Computed values

single Cu adatom on Cu(111) under 3% biaxial tensile strain
functional: r²SCAN+rVV10
d_min(adatom–Cu) at the lowest-energy adsorption site: 2.35 Å
vertical distance above the outermost atom of the clean surface, at the minimum-energy site: 1.77 Å
Bader charge at the most stable site: 0.01 e
unsigned Hirshfeld spin moment of the adatom in its ground-state adsorption site: 0.00 Bohr magnetons
relative energy of the hcp site with respect to the fcc site: 0.015 eV

adsorbed NF₃ on the Si₀.₅Ge₀.₅(100)-2×1 surface with singly Cl-terminated dimers (one Cl per dimer atom), molecular adsorption, coverage 0.82 nm⁻²
functional: RPBE-D3//r²SCAN+rVV10
remark: not checked against measurements; one random arrangement of the alloy; at best metastable, as a reacted form is lower in r2SCAN+rVV10
adsorption energy E_ads (negative = exothermic): -0.08 eV

wz-Al₀.₇₅Sc₀.₂₅N with a cation-site Y concentration of 12.5%, stress-free, single Al₃₀Sc₁₂Y₆N₄₈ special quasirandom structure, lowest-barrier path found without constraints for polarization reversal in 48 formula units
functional: HSE06 on r²SCAN+rVV10 geometries
remark: not checked against measurements
activation barrier for ferroelectric switching: 48.1 meV per formula unit

the gas-phase reaction MoO2F2 → MoOF2 + O
functional: a collision-limit estimate on PBE0-D3(BJ) with Lindemann falloff
remark: not checked against measurements
log10 of the upper-bound rate coefficient in s⁻¹ (300 °C, 100 Pa N₂ buffer gas): -37.3

N on O's site in amorphous In-Zn oxide (In:Zn = 1:5), at an O site originally bonded to Zn at 2.08 Å, Zn at 2.08 Å, In at 2.20 Å, In at 2.31 Å
functional: DFT (r2SCAN)
remark: a learned potential made the glass; not checked against measurements, and a related check on crystals missed; a single hole may be bound too weakly; one site in one model
transition level ε(1+/0) measured down from the CBM: 0.57 eV
transition level ε(0/1−) measured down from the CBM: 0.42 eV
transition level ε(1+/0) measured from the VBM: 0.38 eV
transition level ε(0/1−) measured from the VBM: 0.53 eV

gas-phase reaction e + Ag(C₂H₄) → C₂H₄⁺ + Ag + 2e
functional: r²SCAN-D4//ωB97X-D3(BJ)
remark: not checked against measurements
thermochemical threshold at 0 K: 10.35 eV

amorphous Si₃₆N₂₂C₂₈H₅₄ (SiCN:H, [H] = 39 at.%), one H2O molecule, in the limiting constriction of one cell, whose centre lies 2.03 Å from the nearest atom of the undistorted network, shortest contact 1.46 Å for H···H
functional: PBE0-D3(BJ) on r²SCAN+rVV10 geometries
remark: not checked against measurements; the glass is a bond-switching model; for the intact gas, which may also react with the glass
E_TS − E_gas for permeation (TS: highest point of the easiest path through the glass, gas: free-gas reference state): -0.16 eV
diffusion barrier (highest point on the lowest-barrier path through the glass, relative to the lowest-energy site): 0.40 eV

Hf-O bond breaking by F⁻(aq) in HfO₂ modeled as a Hf(OH)₃-OHf(OH)₃ cluster, no further explicit waters, etchant at 1 mol/L, a path on which the metal first binds the new group
functional: ωB97M-V/C-PCM//B3LYP-D4
remark: this method missed its lab check; includes the metal's uptake of water; the metal may hold too few waters; with so few waters the separated reactants lie too high, so the etchant seems too reactive; forms with a further bridge, which can be much lower, were left out
G(product complex) − G(separated reactants) at 25 °C: 1.6 kJ mol⁻¹

N_O in amorphous Ga-Zn oxide (Ga:Zn = 2:1), charge state 0, bond lengths N–Ga 1.89 and 1.90 Å, N–Zn 2.00 Å
functional: DFT (r2SCAN)
remark: a learned potential made the glass
Bader charge of that N: -1.19 e

SiO₂/GaN structure with polar interfaces, Ga atom (bonded to 1 H at 1.82 Å and 4 N at 1.97 to 2.02 Å; bonded to the added H; 5.8 Å into the GaN from the interface at the Ga face (0001) of GaN) at interstitial H (charge -1; 5.2 Å into the GaN from the interface at the Ga face (0001) of GaN) in a stack
functional: hybrid DFT (HSE06)
remark: one small model of the interface
q_Ga (IAO, ground state): 0.82 e

gas-phase reaction CH3CHNC(CH3)NC(CH2)CH3 → CH3C(CH2)NCCH3 + CH3CHN
functional: rev-vdW-DF2//PBE0-D3(BJ)
remark: not checked against measurements
molar enthalpy of reaction at 298 K: 319.0 kJ mol⁻¹

hexafluoroacetylacetone (enol) adsorbed on amorphous SiO2 with 4.1 F per nm², molecular adsorption, coverage 0.69 nm⁻²
functional: RPBE-D3//r²SCAN+rVV10
remark: not checked against measurements; one small patch, and a learned potential made the glass; the surface is metastable, as it has a lower form
adsorption energy E_ads (negative = exothermic): -0.54 eV